DFT results

Formula & Symmetry & Method & Remark & Result \\
\hline
InGaZnO$_{4}$ & R3m & DFT-PBE & - & volume per atom 12 Å³/atom \\
NbZr$_{2}$TiO$_{8}$ & C2/m & MACE-MPA-0 (machine-learned potential) & without LO-TO splitting & top zone-centre optical mode 660 cm-1 \\